{"compound": "surface-fluorinated monoclinic HfO₂(1̄11) (F areal density 18.3 nm⁻²)", "system": "recoil ejection of HfF from the surface, single trajectory, E_recoil = 22.25 eV, HfF with its bridging ligands kicked collectively along the outward normal, 4 Hf–O + 3 Hf–F + 1 F–Hf bonds to the surface, Hf depth 2.72 Å below the top atom, cell area 1.31 nm², 0 K", "method": "r²SCAN molecular dynamics", "remark": "may be off, as the trajectory didn't conserve energy well", "gain in potential energy (at 96.21 fs) [eV]": 8.19, "gain in potential energy (at 115.67 fs) [eV]": 11.02, "gain in potential energy (at 138.61 fs) [eV]": 11.07, "gain in potential energy (at 165.76 fs) [eV]": 12.56, "gain in potential energy (at 195.29 fs) [eV]": 13.34, "gain in potential energy (at 220.39 fs) [eV]": 13.23}
{"compound": "amorphous gallium zinc oxide with an atomic Ga:Zn ratio of 1:2", "system": "Zn atom (with a share of the trapped electrons; neighbours O at 1.97, 2.02 and 2.18 Å; nearest metal Zn at 2.45 Å; 1.6 Å from the defect) at an O vacancy with one H 3.9 Å away (charge -1; as H on metal; the missing O was bonded to 1 Ga and 3 Zn; the metals nearest to the vacant site are Zn at 1.5 Å, Zn at 1.6 Å, Zn at 1.8 Å, Zn at 2.0 Å and Zn at 3.3 Å)", "method": "LAK on r²SCAN geometries", "remark": "such values missed their lab check; a learned potential made the glass; metals trap two of the electrons, and in HSE06 such forms are almost never as stable as charge +1", "quadrupole coupling C_Q of ⁶⁷Zn [MHz]": -21.5, "field-gradient asymmetry η": 0.75}
{"compound": "amorphous Ga-Zn oxide (Ga:Zn = 2:1)", "system": "O atom (bonded to 3 Ga; 3.07 Å from the defect) at an O vacancy (charge +2; the missing O was bonded to 2 Ga and 1 Zn; nearest metals Zn at 2.2 Å, Ga at 2.7 Å, Ga at 3.3 Å, Ga at 3.5 Å and Zn at 3.5 Å)", "method": "LAK on r²SCAN geometries", "remark": "such values missed their lab check; a learned potential made the glass", "quadrupole coupling C_Q of ¹⁷O [MHz]": 4.70}
{"compound": "amorphous indium gallium oxide with an atomic In:Ga ratio of 3:1", "system": "O atom (neighbours In at 2.02 Å (which has 4 O), In at 2.10 Å (5 O), In at 2.12 Å (6 O); 3.16 Å from the defect) at an O vacancy (charge +2; the missing O was bonded to 2 In and 1 Ga; nearest metals Ga at 2.1 Å, In at 2.5 Å, In at 2.7 Å, In at 3.1 Å and In at 3.2 Å), 1 eV line broadening, absolute energy scale set by the measured peak of ZnO", "method": "r²SCAN with a full core hole", "remark": "such values missed their lab check; a learned potential made the glass", "onset of the O K-edge absorption (where the cross-section reaches 0.25 Mb) [eV]": 531.16, "centroid of the O K-edge absorption (over 528 to 548 eV) [eV]": 538.43, "peak energy of the O K-edge absorption (1st of 4 peaks) [eV]": 533.0, "peak energy of the O K-edge absorption (2nd of 4 peaks) [eV]": 536.2, "peak energy of the O K-edge absorption (3rd of 4 peaks) [eV]": 538.3, "peak energy of the O K-edge absorption (4th of 4 peaks) [eV]": 544.2}
{"compound": "the reaction Hf(CH3O)(MeCp)2* → Hf(MeCp)2* + CH3O* on Hf/N-terminated HfN(100)", "method": "harmonic transition-state theory on r²SCAN+rVV10//rev-vdW-DF2", "remark": "the same calculation in rev-vdW-DF2 missed its lab check on barriers", "log10 of the forward rate constant in s⁻¹ (200 °C)": 2.2, "log10 of the forward rate constant in s⁻¹ (300 °C)": 4.1, "log10 of the forward rate constant in s⁻¹ (400 °C)": 5.5, "log10 of the backward rate constant in s⁻¹ (300 °C, per site at unit coverages)": 4.4}
{"compound": "interstitial Ti near the interface of SiO2 on Si(001) (model 2)", "system": "1.0 Å into the Si from interface 1, bonded to 3 O + 1 Si at charge +2, bonded to 3 O + 1 Si at charge -1", "method": "hybrid DFT (HSE06)", "remark": "one site in one model", "effective correlation energy U (charge 0) [eV]": -0.19}
{"compound": "hydroxylated ZnO (wurtzite) (0001), 5.6 bridging OH/nm^2", "system": "reaction O-InMe(dmp)* + H2O → O-In(OH)(dmp)* + CH4 (co-reactant's ligand exchange; following O-H* + InMe2(dmp) → O-InMe(dmp)* + CH4; the grafted In is bonded to one O and one OH of the surface; dmp = 3-dimethylaminopropyl), lateral cell area of 1.08 nm²", "method": "transition-state theory on r²SCAN+rVV10", "remark": "this method missed its lab check on barriers; a higher saddle may lie on the way; other bonds change too; the polar slab has an unscreened field; the reference surface relaxed to a lower form", "log10 of the rate constant of crossing the barrier in s⁻¹ (from the adsorbed state, 400 °C)": 3.2}
{"compound": "amorphous In-Ga-Zn oxide (In:Ga:Zn = 4:1:1)", "system": "Zn atom (bonded to 5 O at 1.94 to 2.20 Å), defect-free, quenched sample 5", "method": "LAK on r²SCAN geometries", "remark": "such values missed their lab check; a learned potential made the glass", "quadrupole coupling C_Q of ⁶⁷Zn [MHz]": 18.2}
{"compound": "HfSiO₄ (hafnium silicate)", "space_group": "I4₁/amd", "system": "Co incorporated on the Hf sublattice, charge -3, spin 1, about C2v symmetry, nucleus: O with 1 Si at 1.63 Å and 2 Hf at 2.05 to 2.38 Å, 4.57 Å from the atom with the most spin, mean of 2 alike", "method": "DD-PBE0 on HSE06 geometries", "isotropic ¹⁷O hyperfine coupling a [MHz]": -1.29, "axial ¹⁷O hyperfine coupling b (A∥ = a + 2b) [MHz]": -0.20, "quadrupole coupling eQVzz/h of ¹⁷O [MHz]": -2.92, "net spin on the atom (in its Voronoi cell) [electrons]": 0.001}
{"compound": "NiSi (nickel monosilicide)", "space_group": "Pnma", "system": "Rh incorporated on the Si sublattice, rich limits from the elemental reference phases or the onset of spontaneous vacancy formation, neglecting secondary compound phases", "method": "RPBE on r²SCAN geometries", "remark": "not checked against measurements; may not be converged with the cell's size", "solution energy (Ni-rich, Rh from bulk Rh) [eV]": 0.54, "solution energy (Si-rich, Rh from bulk Rh) [eV]": 1.46}
{"compound": "reaction HCOOH* → HCO* + OH* on Ir(211) precovered with 1.6 (MeCp) per nm²", "system": "lateral cell area: 1.82 nm²", "method": "RPBE//rev-vdW-DF2", "remark": "the clean surface's cell may differ in width", "energy of the transition state less that on the clean surface, both relative to the gas [eV]": -0.01}
{"compound": "gas-phase oxidative addition of CH₃OH to RhCl(PF₃) to form RhH(CH₃O)Cl(PF₃)", "method": "transition-state theory with Eckart tunneling on CCSD(T)//ωB97X-D3(BJ)", "remark": "the same calculation in ωB97M-V missed its lab check on rates; needs a change of spin, so may be far slower; another path, which needs no crossing of spins, may set the rate; may be far slower at low pressure; its basis overbinds saddles with such heavy atoms, so the barrier is probably too low", "log10 of the rate constant in cm³ molecule⁻¹ s⁻¹ (100 °C, singlet path, high-pressure limit)": -13.7, "log10 of the rate constant in cm³ molecule⁻¹ s⁻¹ (200 °C, singlet path, high-pressure limit)": -14.0, "log10 of the rate constant in cm³ molecule⁻¹ s⁻¹ (300 °C, singlet path, high-pressure limit)": -14.1, "log10 of the rate constant in cm³ molecule⁻¹ s⁻¹ (400 °C, singlet path, high-pressure limit)": -14.1}